Simulation summary

ordered Ba$_{0.5}$Ca$_{0.5}$Eu$_2$ [P4/mmm, tetragonal] by LDA (VWN) -> N(E) within ~0.2 eV of E$_F$ 1.590 states/eV per atom, near-E$_F$ spin polarization 34.60 %, maximum atom-resolved spin moment 6.946 Bohr magnetons
Ga$_3$AlN$_3$As [P3m1, trigonal], +2.4% shear strain between [1-100] and [11-20] by mTASK -> N(E) within ~0.2 eV of E$_F$ 0.067 states/eV per atom
rock-salt LaO [Fm-3m], +1.5% biaxial strain in the (001) plane by LAK -> N(E) within ~0.2 eV of E$_F$ 0.530 states/eV per atom, average v$_F$ 6.830 10⁵ m/s, E$_{strain}$ 5.618 meV atom⁻¹, mean in-plane stress σ$_∥$ (positive = tensile) 3.479 GPa
Au$_6$SnSb [Fm-3m, cubic] by PBEsol+SOC -> N(E) within ~0.2 eV of E$_F$ 0.354 states/eV per atom
ScRhAu2 [P4/mmm], +3% uniaxial strain along [110] by HSE06 -> N(E) within ~0.2 eV of E$_F$ 0.104 states/eV per atom, E$_{strain}$ 3.826 meV atom⁻¹, uniaxial stress (+ tensile, − compressive) 2.364 GPa
CaCu5 [F-43m] by PBEsol -> N(E) within ~0.2 eV of E$_F$ 0.518 states/eV per atom, free-carrier plasma energy averaged over all directions 4.855 eV
zinc-blende NiN by r2SCAN -> N(E) within ~0.2 eV of E$_F$ 0.869 states/eV per atom, average v$_F$ 5.100 10⁵ m/s
ZnPb$_2$SnTe$_4$ [P2/m, monoclinic] by HSE06 -> N(E) within ~0.2 eV of E$_F$ 0.062 states/eV per atom
TiTaWRh [F-43m, cubic] by HSE06 (remark: doubtful) -> N(E) within ~0.2 eV of E$_F$ 0.271 states/eV per atom
MoNb$_4$N$_5$ [P-6m2, hexagonal] by LDA (VWN) -> N(E) within ~0.2 eV of E$_F$ 0.235 states/eV per atom
BaNi$_2$P$_2$ [I4/mmm, tetragonal], +2.4% biaxial strain in the (001) plane by HSE12 -> N(E) within ~0.2 eV of E$_F$ 0.439 states/eV per atom, E$_{strain}$ 11.61 meV atom⁻¹, mean in-plane stress σ$_∥$ (positive = tensile) 4.038 GPa
Ni$_3$In$_2$Ge [P6/mmm, hexagonal] by PBEsol -> N(E) within ~0.2 eV of E$_F$ 0.563 states/eV per atom, G$_H$ 52.62 GPa, Hill Young's modulus E$_H$ 139.1 GPa, c$_{11}$ 211.1 GPa, c$_{12}$ 124.7 GPa, c$_{13}$ 65.94 GPa